DFT results

r2SCAN gives S on Si sites at the coincidence-matched bcc Ta(110)/B20 CoSi(001) interface (most compressed Si site, 1.15 nm² per solute atom, 6:15 surface-cell supercell match, 1° in-plane twist, strain of 2.7% and -3.2% applied to Ta) (remark: not checked against measurements; an idealized interface, with no sites tried inside the Ta; r2SCAN probably overstates its magnetism; the host has moments that may be an artifact; the interface was relaxed in a higher electronic state) a solute segregation energy, referenced to a substitutional site in bulk CoSi (negative values favour segregation) of -0.46 eV.
r2SCAN gives Si substituting for Co at the coincidence interface of B20 CoSi(001) with O-terminated α-quartz SiO2(0001) (substituting for Co 1.8 Å from the interface plane, one antisite atom per 1.54 nm², matched at 8:7 surface cells, rotated by 0°, SiO2 strained by 2.9% and 1.8%) (remark: not checked against measurements; an idealized interface, with no sites tried inside the SiO2; the partner has distorted; r2SCAN probably overstates its magnetism; the host has moments that may be an artifact; the interface was relaxed in a higher electronic state) a solute segregation energy, referenced to a substitutional site in bulk CoSi (negative values favour segregation) of -2.50 eV.